DFT results

Cu₇Ni₃ (C2/m, monoclinic) was studied in r2SCAN, where its compression modulus equals 183 GPa.

Fe₁₃O₁₅ (P1̄, triclinic) was studied in r2SCAN+U, where its compression modulus equals 154 GPa.

pyrochlore Ti₂Tm₂O₇ was studied in r2SCAN, where its compression modulus equals 212 GPa.

Within r2SCAN+U, alluaudite NaMnFe₂P₃O₁₂ is found to have a compression modulus of 106 GPa.